Simulation summary

Q: What does HSE06 give for Bi2Ge5As2Te11 [R3m]?
A: The calculated band gap is 0.4 eV.